DFT results

When the (11-20) surface of FeCoNi [P3m1] (6.2 Å film) is calculated with EAM (force field), the E_surf is 2.03 J m-2.
When the (10-10) MgZn2-type HfAl2 surface (13.6-Å-thick slab) is calculated with MACE-MPA-0 (machine-learned potential), the E_surf is 1.67 J m-2.
When the (11-20) Si5CGe4 surface [R3m, no. 160] (3.8-Å-thick slab) is calculated with DFT-LDA (remark: doubtful: it includes the strain energy of another functional's geometry), the E_surf is 0.86 J m-2.
When the (100) ordered Sr0.5Ca0.5TiO3 surface [I-42m, no. 121] (8.1-Å-thick slab) is calculated with DFT (PBEsol), the E_surf is 1.07 J m-2.
We ran SevenNet-l3i5 (machine-learned potential) on the (111) fluorite calcium fluoride surface (6.3-Å-thick slab) and found that its E_surf is 0.39 J m-2. In experiments on it, the surface energy is 0.45 J/m² (single crystal, (111) face, low temperature, cleavage).
When the (10-10) Na2Li4InSb surface [R-3m, no. 166] (5.6-Å-thick slab) is calculated with DFT (PBE) (remark: doubtful: it includes the strain energy of another functional's geometry), the E_surf is 0.56 J m-2.
We ran r2SCAN meta-GGA on the (10-10) Ta2NbP3 surface [P-62m, no. 189] (4.9-Å-thick slab) and found that its E_surf is 2.47 J m-2.
We ran PET-OMat-S (machine-learned potential) on the (11-20) MgSnCTe surface [R3m, no. 160] (7.8-Å-thick slab) and found that its E_surf is 0.36 J m-2.